DFT results

Compound	Symmetry	System	Theory	Computed bandgap energy [eV]
(001)-oriented scheelite-type BaWO4 surface	I41/a, no. 88	12.9 Å thick film	HSE06@PBE	6.29